First-principles data

formula & symmetry & system & functional & remark & electron effective mass [m_e] & experiment \\
\hline
SrHfGe$_2$O$_6$ & F$\bar{4}$3m & - & HSE & doubtful & 0.38 & - \\
ZrS2 & P63mc & +1% biaxial strain in the (0001) plane & r2SCAN+rVV10 & - & 0.74 & - \\
C$_2$H$_6$Zn & P2$_1$/c & at a pressure of 1 GPa & LDA & - & 0.59 & - \\
C$_{16}$H$_6$S$_6$ & C2/c & at a pressure of 1 GPa & r2SCAN+D4 & - & 2.58 & - \\
ScInGaCoO$_6$ & R3 & - & HSE & doubtful & 2.32 & - \\
CO$_2$ (carbon dioxide) & P4$_2$/mnm & at a pressure of 2 GPa & r2SCAN+rVV10 & - & 0.82 & - \\
Mg3Cd2ZnTe6 & P-4m2 & - & GLLB-SC & - & 0.16 & - \\
BaCdTiSe$_4$ & P2$_1$/m & - & GGA-PBEsol & doubtful & 1.55 & - \\
Ba2MgSe2F2 & P-4m2 & - & MS0 & - & 0.40 & - \\
titanium dioxide(B) & - & +4.5% shear deformation between [001] and [010] & GFN1-xTB (tight binding) & doubtful & 2.45 & unstrained TiO2 (anatase, I41/amd): electron mass 1 m_e (single crystal) \\
SrTiN$_2$O$_8$ & C2/c & - & r²SCAN & doubtful & 2.85 & - \\
AlCuSSe & C2/m & - & r²SCAN & doubtful & 0.43 & - \\
ZrTeSe$_4$ & C2/m & under biaxial strain of -3% in the (100) plane & HSE06+D3 & - & 0.51 & - \\
C7H6ClNO2 & P-1 & at 6 GPa & LDA & doubtful & 1.52 & - \\
Au$_3$TaS$_3$Te & R3m & - & LDA & - & 0.23 & - \\
BaLi$_4$Bi$_2$ & R$\bar{3}$m & - & HSE & - & 0.36 & - \\